{"formula": "orthorhombic ordered CsCl0.6Br0.4", "sg": "Immm", "xc": "DFT-PBEsol", "mass per unit volume [g cm⁻³]": 3.570, "average distance from each atom to its closest neighbor [Å]": 3.467, "lattice constant a [Å]": 4.952, "length of lattice vector b [Å]": 7.036, "lattice parameter c [Å]": 24.85, "mean bond length between the Cs site and its 6 nearest neighbours [Å]": 3.512}
{"formula": "hexagonal InGa2As3", "sg": "P63mc", "xc": "DFT-PBE", "mass per unit volume [g cm⁻³]": 5.156, "average distance from each atom to its closest neighbor [Å]": 2.523, "lattice constant a [Å]": 4.156, "lattice parameter c [Å]": 20.63, "mean bond length between the As site and its 4 nearest neighbours [Å]": 2.558}
{"formula": "hexagonal NbMoSe4", "sg": "P-6m2", "xc": "PBE+D3(BJ)", "mass per unit volume [g cm⁻³]": 6.850, "average distance from each atom to its closest neighbor [Å]": 2.561, "lattice constant a [Å]": 3.349, "lattice parameter c [Å]": 12.59, "mean bond length between the Nb site and its 6 nearest neighbours [Å]": 2.580}
{"formula": "rhombohedral CaNiPI", "sg": "R3m", "xc": "DFT-PBE", "mass per unit volume [g cm⁻³]": 3.891, "average distance from each atom to its closest neighbor [Å]": 2.648, "lattice constant a [Å]": 3.896, "lattice parameter c [Å]": 25.00, "mean bond length between the Ni site and its 3 nearest neighbours [Å]": 2.252}
{"formula": "NaAg3Cl4", "sg": "P-43m", "xc": "DFT-PBE", "mass per unit volume [g cm⁻³]": 3.581, "average distance from each atom to its closest neighbor [Å]": 2.629, "lattice constant a [Å]": 6.095, "mean bond length between the Cl site and its 4 nearest neighbours [Å]": 2.640}
{"formula": "cubic Co3NiAl4", "sg": "Im-3m", "xc": "DFT-PBE", "mass per unit volume [g cm⁻³]": 6.060, "average distance from each atom to its closest neighbor [Å]": 2.481, "lattice constant a [Å]": 5.731, "mean bond length between the Al site and its 8 nearest neighbours [Å]": 2.481}
{"formula": "hexagonal MgS2", "sg": "P63/mmc", "xc": "DFT-PBE", "mass per unit volume [g cm⁻³]": 2.344, "average distance from each atom to its closest neighbor [Å]": 2.271, "lattice constant a [Å]": 3.973, "lattice parameter c [Å]": 9.164, "d_min(Mg–any atom) [Å]": 2.607}
{"formula": "Ge3C", "sg": "P3m1", "xc": "DFT-PBEsol", "mass per unit volume [g cm⁻³]": 5.580, "average distance from each atom to its closest neighbor [Å]": 2.146, "lattice constant a [Å]": 3.613, "lattice parameter c [Å]": 12.11, "mean bond length between the C site and its 4 nearest neighbours [Å]": 2.121}
{"formula": "cubic K2PbF6", "sg": "Fm-3m", "xc": "DFT (r2SCAN)", "mass per unit volume [g cm⁻³]": 4.288, "average distance from each atom to its closest neighbor [Å]": 2.282, "lattice constant a [Å]": 8.521, "mean bond length between the Pb site and its 6 nearest neighbours [Å]": 2.073}
{"formula": "Ge3Sn", "sg": "P63mc", "xc": "DFT (r2SCAN)", "mass per unit volume [g cm⁻³]": 5.410, "average distance from each atom to its closest neighbor [Å]": 2.506, "lattice constant a [Å]": 4.173, "lattice parameter c [Å]": 13.70, "mean bond length between the Sn site and its 4 nearest neighbours [Å]": 2.613}
{"formula": "orthorhombic Li3TaO4", "sg": "Pmn21", "xc": "DFT-PBE", "mass per unit volume [g cm⁻³]": 4.746, "average distance from each atom to its closest neighbor [Å]": 1.913, "lattice constant a [Å]": 6.559, "length of lattice vector b [Å]": 5.655, "lattice parameter c [Å]": 5.014, "mean bond length between the Ta site and its 4 nearest neighbours [Å]": 1.874}
{"formula": "rhombohedral Cs2SiCl3I3", "sg": "R3m", "xc": "DFT-PBEsol", "mass per unit volume [g cm⁻³]": 3.926, "average distance from each atom to its closest neighbor [Å]": 2.716, "lattice constant a [Å]": 7.836, "lattice parameter c [Å]": 18.64, "mean bond length between the Si site and its 3 nearest neighbours [Å]": 2.198}
{"formula": "tetragonal TaSbSe5", "sg": "I4mm", "xc": "DFT-PBEsol", "mass per unit volume [g cm⁻³]": 3.702, "average distance from each atom to its closest neighbor [Å]": 2.488, "lattice constant a [Å]": 6.502, "lattice parameter c [Å]": 14.80, "mean bond length between the Sb site and its 5 nearest neighbours [Å]": 2.787}
{"formula": "trigonal TaMoTe4", "sg": "P-3m1", "xc": "rev-vdW-DF2", "mass per unit volume [g cm⁻³]": 8.344, "average distance from each atom to its closest neighbor [Å]": 2.768, "lattice constant a [Å]": 3.604, "lattice parameter c [Å]": 27.86, "mean bond length between the Ta site and its 6 nearest neighbours [Å]": 2.792}
{"formula": "orthorhombic ordered LiBiSe1.5S0.5", "sg": "Imm2", "xc": "DFT (LDA)", "mass per unit volume [g cm⁻³]": 6.472, "average distance from each atom to its closest neighbor [Å]": 2.734, "lattice constant a [Å]": 5.615, "length of lattice vector b [Å]": 5.699, "lattice parameter c [Å]": 11.24, "mean bond length between the Li site and its 6 nearest neighbours [Å]": 2.805}
{"formula": "rhombohedral ordered Ga0.75Al0.25N", "sg": "R3m", "xc": "DFT-PBEsol", "mass per unit volume [g cm⁻³]": 5.442, "average distance from each atom to its closest neighbor [Å]": 1.924, "lattice constant a [Å]": 3.159, "lattice parameter c [Å]": 30.95, "mean bond length between the N site and its 4 nearest neighbours [Å]": 1.935}